| formula | symmetry | functional | remark | ΔE_mix vs. P-6m2 CaMg4Y and P-6m2 BaMg4Y [meV per atom] |
|---|---|---|---|---|
| BaCaMg8Y2 | P3m1 | DFT-r2SCAN | doubtful: it includes the strain energy of another functional's geometry | 3.538 |